Computed values

amorphous InGaZnO$_4$ with a low mass density of 5.24 g cm⁻³, Zn atom (bonded to 4 O; 3.60 Å from the defect) at interstitial H (charge +1; as a hydroxyl; nearest metals Ga at 2.4 Å, Zn at 2.4 Å, In at 3.1 Å, Ga at 3.3 Å and Ga at 3.3 Å) / HSE06 on r2SCAN geometries (remark: such values missed their lab check; a learned potential made the glass; the sign means little, as η is near 1) / C_Q(⁶⁷Zn): -23.2 MHz
a-InGaZnO (In:Ga:Zn = 2:1:1), In atom (bonded to 5 O at 2.06 to 2.36 Å), defect-free, melt-quenched sample 2 / HSE06 on r2SCAN geometries (remark: such values missed their lab check, which had only other elements; a learned potential made the glass) / ¹¹⁵In quadrupole coupling C_Q (eQV_zz/h): 257 MHz
an isolated pair of neutral Mg and Se atoms, lowest electronic state found, relative to the separate atoms / scalar-relativistic ωB97M-V (remark: not checked against measurements) / pair interaction energy at an interatomic distance of 0.5 Å: 831.6 eV / pair interaction energy at an interatomic distance of 0.6 Å: 486.1 eV / pair interaction energy at an interatomic distance of 0.7 Å: 283.2 eV / pair interaction energy at an interatomic distance of 0.8 Å: 168.8 eV / pair interaction energy at an interatomic distance of 0.9 Å: 105.0 eV / pair interaction energy at an interatomic distance of 1 Å: 68.20 eV
dinickel silicide (Ni$_2$Si) (Pnma, no. 62), Co on the Si site (Co$_{Si}$) / r2SCAN / ΔV$_{rel}$, 192-site supercell: 0.7 Å^3 / nearest defect atom–Ni distance: 2.36 Å / off-center displacement of the Co defect atom: 0.19 Å / Bader charge on the Co point-defect atom: 0.27 e / Co defect site moment along the supercell's total magnetic moment: 1.97 μB
gaseous GeH(NH2), name: amidohydridogermanium / ωB97M-V//ωB97X-D3(BJ) / proportion of Ge 4p character in the vertically ionised molecular orbital: 50 % / proportion of Ge 4s character in the vertically ionised molecular orbital: 24 % / proportion of H 1s character in the vertically ionised molecular orbital: 21 % / RMS radius of the vertically ionized orbital: 1.6 Å
B1 magnesium oxide, Ni in an interstitial position (Ni$_{i}$), charge-neutral / r2SCAN (remark: rough, as an atom is too loosely held to be harmonic) / radial force constant k$_r$ between Ni and each of its 2 nearest O neighbours: 17.0 eV/Å² / radial force constant k$_r$ between Ni and each of its 2 nearest Mg neighbours: 13.8 eV/Å²
second transition state of NH$_3$-aided water attack on the SiGe model cluster Si(GeH$_3$)(OH)$_2$-GeH$_3$ in aqueous solution (Si–Ge cleavage pathway), 3 further explicit waters, etchant at 1 mol/L, associative path; at this point: Si-Ge breaks and H transfer / ωB97M-V/SMD//B3LYP-D4 / Wiberg bond order between the central Si and the leaving Ge: 0.70 / intrinsic atomic orbital (IAO) charge on the Si center: 1.28 e / IAO partial charge of the leaving germanium atom: -0.05 e
diamond cubic Si (Fd-3m), Al on Si's site next to interstitial Fe, charge 0, spin 3/2, about Cs symmetry, nucleus: Al with 4 Si at 2.38 to 2.49 Å and 1 Fe at 2.46 Å, part of the defect, 2.46 Å from the atom with the most spin / r2SCAN on HSE06 geometries (remark: the isotropic part lacks core polarization) / isotropic hyperfine parameter a for ²⁷Al: -0.28 MHz / ²⁷Al dipolar hyperfine coupling b (A$_∥$ = a$_{iso}$ + 2b): -1.36 MHz
bare W(110), reaction [C5H14NSi]* + Hf(NEtMe)4 → NEtMe* + [C5H14NSi]Hf(NEtMe)3* (Hf(NEtMe)4 = tetrakis(ethylmethylamido)hafnium) at a full inhibitor layer of (dimethylamino)trimethylsilane (bound by SiMe3(NMe2) → SiC5H14N* + ½ H2; 2.0 per nm²), 1.48 nm² cell / optB88-vdW//r2SCAN+rVV10 (remark: not checked against measurements; from a constrained structure, not a true saddle; its electronic state is in doubt) / ΔE‡ (from the adsorbed state): 2.59 eV
polar Pca2₁ phase of ZrO$_2$ with 6.25 cat.% Y and compensating vacancies on 1.56% of O sites, zero pressure, single Zr$_{30}$Y$_2$O$_{63}$ SQS realization, lowest switching path found with all atoms free to move independently, 32 f.u. / HSE06 on r2SCAN+rVV10 geometries / theoretical band gap (at the transition state): 5.2 eV
reaction AlCpI2* → AlI2* + (Cp)* on Al-terminated Al3Ti(110) / RPBE//rev-vdW-DF2 (remark: this method puts whole depositions too far uphill) / energy of reaction with all species adsorbed separately: -0.09 eV
Ru(0001)-(2×2) with 0.25 ML of O in hcp sites, I atom (bonded to 3 Ru of the surface) of reacted HI (split into I (on Ru) and H (on Ru)), adsorbate coverage of 0.99 per nm² / r2SCAN ΔSCF on r2SCAN+rVV10 geometries (remark: its lab check passed, but had no case like this; other products may be lower) / I 3d5/2 binding energy (referenced to the Fermi level, calibrated to one measured line): 619.70 eV
monoclinic hafnium oxide (P2$_1$/c, no. 14), Sc on the Hf site (Sc$_{Hf}$), -1 charge state, 1 × 10²⁰ defects per cm³, excluding phonon scattering by free carriers / HSE06 (partly with r2SCAN force constants) + T-matrix and Boltzmann transport (remark: the same calculation in r2SCAN missed its lab check on dopants that give free carriers; the defect's scattering is probably a little low; the host's anharmonic force constants fit less well than usual) / mean phonon-defect scattering rate τ⁻¹ at a frequency of 1.5 THz: 0.73 ns⁻¹ / mean phonon-defect scattering rate τ⁻¹ at a frequency of 2 THz: 2.2 ns⁻¹ / mean phonon-defect scattering rate τ⁻¹ at a frequency of 3 THz: 14 ns⁻¹ / mean phonon-defect scattering rate τ⁻¹ at a frequency of 4 THz: 42 ns⁻¹ / mean phonon-defect scattering rate τ⁻¹ at a frequency of 6 THz: 52 ns⁻¹ / mean phonon-defect scattering rate τ⁻¹ at a frequency of 8 THz: 46 ns⁻¹
diamond (carbon), interstitial Li (Li$_{i}$) diffusion, path: the lowest for long-range travel, charge +1 / PBEsol / barrier height for migration: 1.88 eV
gas-phase dissociative electron attachment e⁻ + C2HF3 → CF2=CH + F⁻, parent molecule: trifluoroethylene / ωB97M-V//ωB97X-D3(BJ) (remark: not checked against measurements) / thermochemical reaction threshold ΔE(0 K): 1.85 eV
*Al(CH$_3$)BrCl → *Al(CH$_3$)Cl + *Br on Al$_3$Ta(110) (Al-terminated) / harmonic transition-state theory on rev-vdW-DF2 (remark: this method missed its lab check on barriers) / base-10 logarithm of the forward reaction rate constant in s⁻¹ at 200 °C: 8.3 / base-10 logarithm of the forward reaction rate constant in s⁻¹ at 300 °C: 9.1 / base-10 logarithm of the forward reaction rate constant in s⁻¹ at 400 °C: 9.6 / 300 °C reverse rate constant per site at unit coverages, log10(k/s⁻¹): 11.9 / log10 of the reaction probability per gas-surface collision at 300 °C: 0.0
one adsorbed Pt atom on the bare (10-10) surface of GaN, no reaction with the surface / HSE06+D3(BJ)//r2SCAN+rVV10 (remark: the same calculation in r2SCAN+rVV10 missed its lab check) / energy gain on adsorption of an isolated atom, E(slab) + E(free atom) − E(adatom/slab): 3.81 eV
indium triphosphide (InP$_3$) (R-3m, no. 166), r²SCAN geometry / PBEsol + Boltzmann transport with a constant mean free path (remark: not checked against measurements) / orbital contribution to the transverse MR ratio (3-axis avg., B·λ = 100 T·nm): 2.5 % / orbital contribution to the transverse MR ratio (3-axis avg., B·λ = 1000 T·nm): 78 % / orbital Δρ$_∥$/ρ$_0$ averaged over three axes at Bℓ = 100 T·nm: 1.1 % / orbital Δρ$_∥$/ρ$_0$ averaged over three axes at Bℓ = 1000 T·nm: 23 %
the gas-phase reaction SnCl3(NHiPr) → SnHCl3 + HN=CMe2 / transition-state theory on PBE0-D3(BJ) (remark: not checked against measurements) / common logarithm of the unimolecular rate coefficient in the high-pressure limit (s⁻¹), 200 °C: -9.6 / common logarithm of the unimolecular rate coefficient in the high-pressure limit (s⁻¹), 300 °C: -5.6 / common logarithm of the unimolecular rate coefficient in the high-pressure limit (s⁻¹), 400 °C: -2.7
substitutional fluorine impurity (F_O) in amorphous In-Ga-Zn-O of composition In:Ga:Zn = 1:3:2 / DD-PBE0 (remark: a learned potential made the glass; not checked against measurements) / RMS deviation of the O vacancy filling reaction energy from its site average (source ½F$_2$, q = 0 unfilled and +1 filled, electron chemical potential at the CBM): 0.30 eV / RMS deviation of the O vacancy filling reaction energy from its site average (source ½F$_2$, q = +2 unfilled and +1 filled, electron chemical potential at the CBM): 0.70 eV
gas-phase dissociative electron attachment e⁻ + ZrF2(NMe2)2 → ZrF2(NMe2)⁻ + NMe2 / r2SCAN-D4//ωB97X-D3(BJ) (remark: not checked against measurements) / thermochemical reaction threshold ΔE(0 K): 3.09 eV
gas-phase ion-pair formation e⁻ + V(iPr)Cl3 → V(iPr)Cl2⁺ + Cl⁻ + e⁻ / ωB97M-V//ωB97X-D3(BJ) (remark: not checked against measurements) / thermochemical reaction threshold ΔE(0 K): 7.81 eV
the gas-phase dissociation WO2(OMe) → WO(OMe) + O / CCSD(T)//ωB97X-D3(BJ) (remark: not checked against measurements) / ΔE$_{diss}$(0 K): 7.23 eV
the gas-phase dissociative ionization e⁻ + SbCl3(OH2) → SbCl2(OH2)⁺ + Cl + 2 e⁻ / CCSD(T)//ωB97X-D3(BJ) (remark: not checked against measurements) / thermochemical reaction threshold ΔE(0 K): 10.53 eV